r²SCAN with semicore states predicts that an In atom (bonded to 6 O at 2.05 to 2.41 Å) in amorphous InGaZnO4 of low density (5.24 g/cm³) (defect-free, quenched sample 3) (remark: such values missed their lab check, which had only other elements; a learned potential made the glass) has a QCC C_Q for In-115 of 255 MHz.